First-principles data

Compound, Symmetry, Functional, Remark, Result
Ca3TiO4, R-3m, r2SCAN+U, -, max. atomic moment 1.28 μB; saturation magnetisation μ_0M_s 0.00 T; energy of the lowest non-ferromagnetic order relative to the ferromagnetic state -109 meV per magnetic atom
V8WGe, R-3m, r2SCAN, -, max. atomic moment 1.25 μB; saturation magnetisation μ_0M_s 0.00 T; magnitude of the spin polarization at the Fermi level 0.00 %
tetragonal LiMg₂FeTe₄, "I4̄2m, No. 121", r2SCAN, -, max. atomic moment 3.66 μB; saturation magnetisation μ_0M_s 0.00 T; energy of the lowest non-ferromagnetic order relative to the ferromagnetic state -37 meV per magnetic atom
tetragonal CuHfF₂, "I4̄, No. 82", r2SCAN, the magnetic order is undecided, max. atomic moment 0.30 μB; saturation magnetisation μ_0M_s 0.04 T; magnitude of the spin polarization at the Fermi level 18 %